Calculated properties

O-vacancy defect near the interface of an amorphous HfO2 film on amorphous InGaZnO4, z = 0.7 Å into a-InGaZnO4 (z = 0 at interface 1), bonding neighbors: 1 Hf, 1 In, 1 Zn; hybrid DFT (HSE06) (remark: one site in one model); net spin moment of the cell at charge +2: 0.00 μ_B; shortest interatomic distance across the vacant site, Hf-In, for charge state q = +2: 4.03 Å